Calculated properties

| crystal | space group | case | method | remark | result |
|---|---|---|---|---|---|
| amorphous In-Ga-Zn oxide (In:Ga:Zn = 10:1:1) | - | O atom (bonded to 3 In; 3.80 Å from the defect) at interstitial H (charge +1; as a hydroxyl; nearest metals Ga at 2.4 Å, In at 2.6 Å, In at 2.8 Å, In at 2.9 Å and Zn at 3.2 Å) | HSE06 on r²SCAN geometries | such values missed their lab check; a learned potential made the glass; includes a lasting rearrangement of the glass | NQCC C_Q for ¹⁷O 4.03 MHz |
| a-In–Ga–Zn–O with cation ratio In:Ga:Zn = 5:1:6 | - | In atom (bonded to 5 O; 3.18 Å from the defect) at an O vacancy holding one H (charge -1; as H on metal; the missing O was bonded to 3 In and 1 Zn; nearest metals Zn at 1.7 Å, In at 1.9 Å, In at 2.7 Å, Zn at 3.1 Å and In at 3.2 Å) | DFT-r2SCAN | such values missed their lab check, which had only other elements; a learned potential made the glass; metals trap two of the electrons, and in HSE06 such forms are almost never as stable as charge +1 | ¹¹⁵In quadrupolar coupling constant C_Q -187 MHz; η$_{Q}$ 0.77 |
| reactant complex of the gas-phase ligand exchange Al(CH3CH(CH3)O)(CH3)2 + Ga(CH3)3 → Al(CH3)3 + Ga(CH3CH(CH3)O)(CH3)2 | - | spin multiplicity 1 | PW6B95-D3(BJ)//ωB97X-D3(BJ) | not checked against measurements | H − H(separated reactants) at 298 K -53.6 kJ mol⁻¹ |
| bare wurtzite ZnO(10-10) | - | F atom (bonded to 3 Zn of the surface) of reacted MoF6 (split into F5MoO (with O from the slab, on Zn) and F (on Zn)), coverage 0.75 per nm² | r²SCAN ΔSCF on r²SCAN+rVV10 geometries | its lab check passed, but had no case like this; other products may be lower | binding energy E$_{b}$ of the fluorine 1s level with respect to the vacuum level of the surface without adsorbates (calibrated to one measured line) 690.33 eV |
| amorphous oxide of Ga and Zn in the atomic ratio 1:5 | - | O atom (neighbours Zn at 1.96 Å (which has 4 O), Zn at 1.97 Å (3 O), Zn at 2.05 Å (4 O), Zn at 2.09 Å (4 O); 2.95 Å from the defect) at an O vacancy (charge 0; the missing O was bonded to 2 Ga and 1 Zn; nearest metals Ga at 1.6 Å, Ga at 1.8 Å, Zn at 2.5 Å, Zn at 3.0 Å and Zn at 3.4 Å) | LAK on r²SCAN geometries | such values missed their lab check; a learned potential made the glass; the sign means little, as η is near 1 | NQCC C_Q for ¹⁷O 2.54 MHz; η$_{Q}$ 0.97 |
| gaseous SeH(NEt2) | - | name: (diethylamido)hydridoselenium | r²SCAN-D4//ωB97X-D3(BJ) | not checked against measurements; the ion is at best metastable | adiabatic ionisation energy 7.24 eV |
| clean (-111) face of HfO$_{2}$ in the monoclinic phase | - | surface O atom (bonded to 2 Hf, and to Si of the adsorbate; 0.1 Å above the adsorbate-free surface's top heavy atom) beside the adsorbed product of the step SiH2(NEt2)2 → SiH2(NEt2)* + NEt2*, coverage = 0.76/nm2 | r²SCAN ΔSCF on r²SCAN+rVV10 geometries | its lab check passed, but had no case like this; the product may have lower forms | binding energy E$_{b}$ of the oxygen 1s level with respect to the vacuum level of the surface without adsorbates (calibrated to one measured line) 536.46 eV; ΔBE(O 1s) vs. the substrate peak 0.98 eV; O 1s initial-state shift vs. the substrate line 0.26 eV; final-state contribution to the O 1s core-level shift relative to the substrate peak 0.72 eV |
| wurtzite GaN | - | nearest-neighbor O$_{\mathrm{N}}$–Fe$_{\mathrm{Ga}}$ pair, charge 0, spin 2, about Cs symmetry, nucleus: Ga with 4 N at 1.92 to 1.96 Å, 3.12 Å from the atom with the most spin, mean of 2 alike | PBEsol on HSE06 geometries | - | ⁶⁹Ga quadrupole coupling constant -4.62 MHz; atomic spin population (Voronoi partitioning) 0.011 electrons |
| Ir deposition on an Ir(100) substrate by thermal ALD with sequential exposures to Ir(CH$_{2}$CHCH$_{2}$)$_{3}$ and then H$_{2}$O | - | doses: 10 Pa for 2 s then 100 Pa for 10 s, with 5 s purges | a mean-field microkinetic model on RPBE//rev-vdW-DF2 (worse than guessing on published processes) | this model missed its lab check; the model has no sink for the precursor's carbon, so any that stays limits growth; no growth of Ir; that may be false, as this functional puts deposition too far uphill | net Ir GPC at 100 °C 0.00 atoms/nm²; net Ir GPC at 200 °C 0.025 atoms/nm²; net Ir GPC at 300 °C 0.063 atoms/nm²; net Ir GPC at 400 °C 0.14 atoms/nm² |
| monoclinic ZrO$_{2}$ | - | nearest-neighbor Hf$_{\mathrm{Zr}}$–Ga$_{\mathrm{Zr}}$ pair, charge 0, spin 1/2, about C1 symmetry, nucleus: O with 3 Zr at 2.05 to 2.21 Å, 2.72 Å from the atom with the most spin | r²SCAN on HSE06 geometries | a lower, rearranged state exists; in a test radical the isotropic part was over 25% off the all-electron value | ¹⁷O A$_{iso}$ -13.7 MHz; anisotropic ¹⁷O hyperfine coupling constant b (A∥ = a + 2b) -11.2 MHz |
| Au monomer on Mo(100) | - | - | DFT-PBEsol | the same calculation in r2SCAN+rVV10 missed its lab check on barriers; probably depends on the cell's size | E$_{a}$ (exchange mechanism, adatom with surface atom) 0.960 eV |
| (0001)-oriented beta-Si$_{3}$N$_{4}$ with surface concentrations of 6.0 NH$_{2}$/nm2 and 6.0 NH/nm2 | - | reaction N-H* + SiH2Me2 → N-SiHMe2* + H2 (first ligand exchange), in-plane supercell area of 1.50 nm² | r²SCAN+rVV10 | not checked against measurements | E(pre-reaction complex) − E(surface) − E(gas-phase reactant) -0.35 eV; net energy change from isolated reactants to isolated products -0.69 eV; energy of the separated products relative to the separated reactants for the best site identified -0.76 eV; relative energy of the adsorbed product state before desorption (separated reactants = 0) -0.75 eV; gaseous product desorption energy 0.06 eV |
| a single Mn adatom on bare WC(0001), ending in W | - | - | RPBE | the same calculation in r2SCAN+rVV10 missed its lab check on barriers; functionals disagree on its spin | activation energy for adatom hopping along the easiest direction 0.109 eV |
| hydroxylated rutile SnO2(110), with 4.7 terminal OH and 4.7 bridging OH per nm² | - | reaction O-H* + SiH3(NiPr2) → O-SiH3* + HNiPr2 (first ligand exchange), 1.29 nm² cell | rev-vdW-DF2//r²SCAN+rVV10 | not checked against measurements; other bonds change too; sensitive to the slab's thickness; the by-product is still bonded | energy change from separated reactants to products still adsorbed on the surface -0.51 eV; product desorption energy -0.10 eV |
| H$_{3}$PO$_{4}$-induced splitting of Si(CH$_{3}$)(OH)$_{2}$-NHSiH$_{3}$ (SiCN model cluster) at its Si–N bond with H$_{3}$O⁺ as co-reactant under aqueous conditions | - | 3 extra explicit H2O, [preassociated etchant] = 1 M, associative mechanism | ωB97M-V/SMD//B3LYP-D4 | this method missed its lab check; ωB97M-V's Si-N barriers are far below those from measured etch rates | gas-phase electronic term ΔE‡_gas of the Gibbs energy of activation at 25 °C -62.0 kJ mol⁻¹; continuum solvation component of the Gibbs free energy barrier at 25 °C 14.7 kJ mol⁻¹; zero-point component ΔE$_{ZPE}$ of the Gibbs activation energy at 25 °C 26.1 kJ mol⁻¹; thermal enthalpy contribution to ΔG‡ at 25 °C -5.4 kJ mol⁻¹; contribution of the entropy of activation to ΔG‡ at 25 °C (−TΔS‡) 68.8 kJ mol⁻¹ |
| V$_{2}$AlC | P6$_{3}$/mmc | interstitial Mn diffusion | PBEsol on r²SCAN geometries | not checked against measurements | in-plane migration barrier, (001) plane 0.35 eV; E$_{m}$ (3D), upper bound 4.16 eV; solution energy at the highest saddle point, relative to bulk Mn 3.78 eV |